According to optB88-vdW, RuWV4(100) (Cmmm, no. 65) (8.4 Å thick film) has a D(E) averaged from about 0.2 eV below to about 0.2 eV above EF of 0.946 states/eV per atom.
At the r²SCAN-L level, La3GeN(100) (P4/mbm, no. 127) (7.0 Å thick film) shows a D(E) averaged from about 0.2 eV below to about 0.2 eV above EF of 1.326 states/eV per atom.
At the SevenNet-l3i5 (machine-learned potential) level, red lead(100) (Pbam, no. 55) (10.2 Å thick film) shows a surface energy per unit area of 0.23 J/m².
According to r2SCAN meta-GGA, the (001) surface of Ti3MoPt (Cmcm) (4.4 Å film) has a workfunction of 4.31 eV.
At the DFT (PBEsol) level, AuHf4C2P(11-20) (P-6m2, no. 187) (5.0 Å thick film) shows a workfunction of 3.81 eV.
According to r²SCAN+SOC, the (110) surface of Nb2WMo6 (C2/m) (8.4 Å film) has a calculated band gap Eg of 0.00 eV.
According to WC, Ag2SiTe3(010) (Cmc21, no. 36) (11.4 Å thick film) has an ionization energy of 4.98 eV.
According to r2SCAN meta-GGA, V_Ga⁰ in ordered In0.4Ga0.4Al0.2As (I-4m2, no. 119) (30-atom host supercell, chemical potentials taken from the elemental phases) has an energy of formation of 3.93 eV.
According to DFT (PBEsol), EuFCl(100) (P4/nmm, no. 129) (6.0 Å thick film) has a surface energy per unit area of 0.58 J/m².
According to BEEF-vdW, the (11-20) surface of CaNbO3 (R3c) (5.6 Å film) has a D(E) averaged from about 0.2 eV below to about 0.2 eV above EF of 0.596 states/eV per atom.
According to DFT (PBEsol), the (101) surface of La3W2N6 (I4/mmm) (11.7 Å film) has a surface energy per unit area of 1.36 J/m².
At the GAM level, ZnInGaSnN4 (Pm) shows an incompressibility of 117 GPa.